Formula & Symmetry & Functional & Result \\
\hline
LaTa$_{4}$N$_{6}$ & Cmcm, no. 63 & r²SCAN & partial DOS of La 5d states at E$_{F}$ per eV and La atom 0.038; partial DOS of La 4f states at E$_{F}$ per eV and La atom 0.027; partial DOS of Ta 5d states at E$_{F}$ per eV and Ta atom 0.39; partial DOS of N 2p states at E$_{F}$ per eV and N atom 0.058 \\
Sr$_{2}$Pd$_{4}$BiSb$_{3}$ & P$\bar{4}$m2, no. 115 & r²SCAN & partial DOS of Sr 4d states at E$_{F}$ per eV and Sr atom 0.32; partial DOS of Pd 4d states at E$_{F}$ per eV and Pd atom 0.26; partial DOS of Bi 6s states at E$_{F}$ per eV and Bi atom 0.026; partial DOS of Bi 6p states at E$_{F}$ per eV and Bi atom 0.39; partial DOS of Sb 5s states at E$_{F}$ per eV and Sb atom 0.047; partial DOS of Sb 5p states at E$_{F}$ per eV and Sb atom 0.46 \\
Y$_{8}$RhAg$_{2}$ & C2/m, no. 12 & r²SCAN & partial DOS of Y 4d states at E$_{F}$ per eV and Y atom 0.72; partial DOS of Rh 4d states at E$_{F}$ per eV and Rh atom 0.25; partial DOS of Ag 4d states at E$_{F}$ per eV and Ag atom 0.045 \\
CrCoAl$_{12}$ & Amm2, no. 38 & r²SCAN & partial DOS of Cr 3d states at E$_{F}$ per eV and Cr atom 0.57; partial DOS of Co 3d states at E$_{F}$ per eV and Co atom 0.31; partial DOS of Al 3p states at E$_{F}$ per eV and Al atom 0.13 \\